Simulation summary

HSE06 run on RbIrSe₂ (R3̄m, rhombohedral) finished: volume = 24.0 Å³ per atom
PBEsol run on LaScRu (P4/nmm) (remark: without LO-TO splitting) finished: top optical phonon = 248 cm⁻¹